gallium nitride (GaN), substitutional F impurity at the N site neighboring a substitutional Mn impurity at the Ga site, charge +1, spin 5/2, about Cs symmetry, nucleus: Ga with 4 N at 1.91 to 1.97 Å, 3.2 Å from the atom with the most spin, mean of 2 alike; HSE (remark: the isotropic part lacks core polarization); ⁶⁹Ga A-tensor eigenvalue of least magnitude: 9.42 MHz; middle principal value of A(⁶⁹Ga) by magnitude: 10.1 MHz; largest-magnitude principal value of the ⁶⁹Ga hyperfine tensor: 12.0 MHz
zinc-blende GaAs (space group F-43m), Cr on Ga's site, charge -1, spin 2, about Cs symmetry, nucleus: Ga with 4 As at 2.41 to 2.46 Å, 4.07 Å from the atom with the most spin, mean of 2 alike; HSE (remark: the isotropic part lacks core polarization); ⁶⁹Ga A-tensor eigenvalue of least magnitude: 23.5 MHz; middle principal value of A(⁶⁹Ga) by magnitude: 23.5 MHz; largest-magnitude principal value of the ⁶⁹Ga hyperfine tensor: 25.6 MHz
beta-gallium(III) oxide, substitutional Li impurity at the Ga site, charge -1, spin 1/2, on the Ga site with 4 O at a mean 1.84 Å, about Cs symmetry, nucleus: Ga with 6 O at 1.93 to 2.12 Å, 4.7 Å from the atom with the most spin, mean of 2 alike; HSE (remark: the isotropic part lacks core polarization); ⁶⁹Ga A-tensor eigenvalue of least magnitude: -2.36 MHz; middle principal value of A(⁶⁹Ga) by magnitude: -3.30 MHz; largest-magnitude principal value of the ⁶⁹Ga hyperfine tensor: -3.38 MHz